DFT results

When Ba4SeSH4 (Cmmm) is calculated with PET-OMat-S+D3(BJ) (machine-learned potential), the vt (polycrystal) is 1.807 km/s and the Debye temperature from elastic constants is 210.9 K.
We ran TM on Na2TiCrTe4 (P2/m) and found that its volume per atom is 25.6 Å³/atom.
We ran HISS on HgZn3STe3 (R3m) and found that its calculated Eg is 0.87 eV.
We ran DFT (PBEsol) on Li2AcGaSe3S (Cm) and found that its static relative permittivity is 13.8.
We ran r2SCAN+D3(BJ) on CaZnAsI (R-3m) and found that its electron band mass is 0.15 m0.
We ran DSH on ScAl3N4 (P3m1) and found that its calculated Eg is 5.02 eV.
When Ti3MnFe2 (P4/mmm) is calculated with DFT (PBEsol), the lowest zone-centre optic mode frequency (negative when imaginary) is 115.3 cm-1.
When Ni5GeAs (P4/mmm) is calculated with r2SCAN meta-GGA, the D(E) averaged from about 0.2 eV below to about 0.2 eV above EF is 0.579 states/eV per atom.
We ran DFT (PBEsol) on AuIn3As2Te2 (P-4m2) (at 8 GPa) (remark: without LO-TO splitting) and found that its highest phonon wavenumber at q = 0 (without LO–TO splitting) is 248 cm-1.
We ran rVV10 on HfNbSnS6 (R3) and found that its D(E) averaged from about 0.2 eV below to about 0.2 eV above EF is 0.251 states/eV per atom.
When MgMoAu2 (P4/mmm) (on the lattice of MgMoIr2) is calculated with DFT (PBEsol), the c-axis resistivity–mean free path product is 24.32 10⁻¹⁶ Ω m².
We ran r2SCAN+rVV10 on CdPb2As2 (R-3m) (on the lattice of CdSn2As2) and found that its mean NN distance is 2.798 Å and its average nearest-neighbor distance at the 3-coordinate Pb site is 2.795 Å.
We ran B1WC on ZnGaAlS2O2 (C2) (+2% biaxial strain in the (001) plane, other dimensions held) and found that its calculated minimum direct band gap is 2.776 eV, its energy difference ΔE with respect to the unstrained lattice is 7.371 meV per atom and its average of the two in-plane principal stresses (tension taken as positive) is 3.713 GPa.
When La2PtZnSi2 (P-6m2) is calculated with HSE06 hybrid DFT, the calculated Eg is 0.00 eV.
We ran WC on B1 magnesium selenide and found that its volume per atom is 20.3 Å³/atom.
We ran HSE06 hybrid DFT on InGa3P2Sb2 (Amm2) and found that its calculated Eg is 0.34 eV.